Simulation summary

LAK ΔSCF on r2SCAN geometries predicts that amorphous Ga-Zn oxide (Ga:Zn = 1:2) (defect-free) (remark: such values missed their lab check; a learned potential made the glass) has a sample-averaged shift in mean BE(O 1s) − BE(Ga 2p) from crystalline β-Ga2O3, 7 quenched samples of -0.10 eV, a change in the mean binding-energy difference O 1s minus Ga 2p relative to crystalline β-Ga2O3, lowest of 7 quenched samples of -0.21 eV, a maximum over 7 quenched samples of the change in the average O 1s minus Ga 2p binding-energy separation relative to crystalline β-Ga2O3 of -0.01 eV, a 1σ spread of the change in the mean binding energy difference (O 1s − Ga 2p) across 7 quenched samples of 0.07 eV, a ΔΔE_B(O 1s − Zn 2p), atom-averaged, relative to crystalline ZnO, mean over 7 quenched samples of -0.22 eV and a Δ(mean ΔBE O 1s − Zn 2p) vs crystalline ZnO, lowest among 7 quenched samples of -0.36 eV.